Simulation summary

self-consistent phonons (a learned potential corrected by PBEsol, on DFT's structure as the potential relaxed it when warm) predicts that Pa2InBa2CsO9 in P-3m1 (temperature: 300) has a lowest static frequency in the superlattice at 300 K by SCPH in a potential corrected to PBEsol of -18 cm⁻¹, a static frequency of the softest mode that doubles the cell at 300 K by SCPH in a potential corrected to PBEsol of -18 cm⁻¹, a static frequency of the lowest optical mode at Γ at 300 K by SCPH in a potential corrected to PBEsol of 52 cm⁻¹, an anharmonicity σ at 300 K by SCPH in a potential corrected to PBEsol of 0.26, a volume at 300 K by SCPH in a potential corrected to PBEsol of 16.49 Å³ per atom and a temperature from which it is stable by SCPH in a potential corrected to PBEsol of 350 K.